With r²SCAN+rVV10, we obtain for a surface Cu atom (bonded to 9 Cu, and to Br and Zr of the adsorbate; 0.1 Å above the adsorbate-free surface's top heavy atom; one of 2 alike) beside intact adsorbed ZrBr4 on uncovered (111) face of copper (adsorbed at a surface density of 1.14 × 10¹⁴ per cm²) a smallest bond length d(Cu–Cu) of 2.52 angstrom, a maximum Cu–Cu bond length of 2.63 angstrom, a Cu–Br bond length to the adsorbate of 2.58 angstrom and a Cu–Zr bond length to the adsorbate of 3.23 angstrom.